First-principles data

The (100) surface of Ba2CuScO4 (P4/mmm) was studied in r2SCAN, where its E_surf equals 1.0 J/m2. Within r2SCAN+rVV10, LiScW₂O₈ (130) (C2/c, No. 15) is found to have an E_surf of 0.9 J/m2. Within r2SCAN, YHg₃ (0001) (P6₃/mmc, No. 194) is found to have an E_surf of 0.7 J/m2. Within r2SCAN+rVV10, CuHg₂BS₄ (102) (I4̄, No. 82) is found to have an E_surf of 0.5 J/m2. CdIn₂GeAs₄ (211) (I4̄2m, No. 121) was studied in r2SCAN+rVV10, where its E_surf equals 0.8 J/m2. CsNO₃ (101) (Pmmn, No. 59) was studied in r2SCAN+rVV10, where its E_surf equals 0.3 J/m2. BiAs (112̄0) (R3m, No. 160) was studied in r2SCAN+D4, where its E_surf equals 0.7 J/m2. Pd₄GeSb (111) (Pnma, No. 62) was studied in r2SCAN, where its E_surf equals 1.0 J/m2. Within r2SCAN, the (100) surface of SrPtZn (Pnma) is found to have an E_surf of 0.9 J/m2. Within r2SCAN, CaCd₂P₂ (101̄1) (P3̄m1, No. 164) is found to have an E_surf of 0.5 J/m2. Within r2SCAN+rVV10, Na₃HgF₆ (011̄2) (R3, No. 146) is found to have an E_surf of 0.4 J/m2. Ba₂BiScO₆ (211) (Fm3̄m, No. 225) was studied in r2SCAN, where its E_surf equals 1.2 J/m2.